crystal & symmetry & system & functional & remark & result \\
\hline
GaZnLa & P63/mmc & r2SCAN-relaxed structure & LAK & - & ρ₀λ product along a (constant mean free path approximation) 28.7 ×10⁻¹⁶ Ω m²; ρ₀λ product along c (constant mean free path approximation) 39.5 ×10⁻¹⁶ Ω m²; ρ_0λ from the directionally averaged conductivity in the constant-mean-free-path approximation 31.6 ×10⁻¹⁶ Ω m² \\
an isolated pair of neutral Rh and Cs atoms & - & lowest electronic state found, relative to the separate atoms & scalar-relativistic LDA & not checked against measurements & pair potential V(r) at r = 1.4 Å 39.00 eV; pair potential V(r) at r = 1.5 Å 22.99 eV; pair potential V(r) at r = 1.6 Å 12.68 eV; pair potential V(r) at r = 1.8 Å 1.905 eV; pair potential V(r) at r = 2 Å -2.113 eV; pair potential V(r) at r = 2.2 Å -3.193 eV \\
hydroxylated monoclinic HfO2(-111) surface (2.3 terminal OH/nm², 2.3 bridging OH/nm²) & - & surface Hf atom (bonded to 6 O, and to Cl of the adsorbate; 1.8 Å below the adsorbate-free surface's top heavy atom; one of 3 alike) beside the adsorbed product of the step O-H* + MoCl5 → O-MoCl4* + HCl, adsorbed at an areal density of 0.76/nm² & r²SCAN+rVV10 & the product may have lower forms & length of the shortest hafnium–oxygen bond 2.02 Å; distance from Hf to its farthest bonded O neighbor 2.31 Å; Hf(surface)-Cl(adsorbate) bond distance 2.81 Å \\
ordinary Zn–O bond in the vicinity of the interface of amorphous HfO2 on amorphous InGaZn4O7 & - & 1.9 Å into the amorphous InGaZn4O7 from interface 2, total charge 0, reaction: among the atoms of Zn-O + HF, a step that breaks Zn-O, Zn-F, O-Hf, Hf-O and O-H and forms Zn-F, O-Hf, O-H and Hf-O & HISS + transition-state theory with a kT/h prefactor & one path at one site in one model; a more direct path may be much lower; may include a change elsewhere in the stack; not checked against measurements & log10(k_f/s⁻¹) with zero-point energy correction at 125 °C -3.6; log10(k_f/s⁻¹) with zero-point energy correction at 400 °C 3.4; base-10 logarithm of the reverse rate constant (s⁻¹) including zero-point energy at 125 °C 1.7; base-10 logarithm of the reverse rate constant (s⁻¹) including zero-point energy at 400 °C 6.5 \\
gas-phase dissociation GeCl3(NHtBu)⁻ → GeCl2(NHtBu)⁻ + Cl & - & - & ωB97M-V//ωB97X-D3(BJ) & not checked against measurements & 0 K dissociation energy 2.10 eV \\
otherwise H-passivated Ge(110) surface & - & reaction SiH2I2(g) → SiH2I* + I* (dissociative adsorption) at two bonded surface atoms (bare Ge and bare Ge), cell cross-section 1.36 nm² parallel to the surface & RPBE//r²SCAN+rVV10 & not checked against measurements & adsorption energy of the reactant before it reacts (negative values mean binding) 0.21 eV; energy change on going from the separated reactants to the product -0.76 eV \\
gas-phase reaction Ti(vinyl)(OMe)3 → Ti(OMe)3 + vinyl & - & - & r²SCAN-D4//PBE0-D3(BJ) & not checked against measurements & ΔH_diss(298 K) of the bond 272.0 kJ mol⁻¹ \\
beta-Ga2O3 & - & Li(Ga), Ga site surrounded by 4 O atoms averaging 1.84 Å away, m_tot(q = +1) = 3 μB, m_tot(q = 0) = 2 μB, q = 0 not in its ground-state configuration & DD-r²SCAN & the spin is unsure; such values missed their lab check & luminescence band width at 0 K for capture of an electron by the defect with charge +1 0.52 eV \\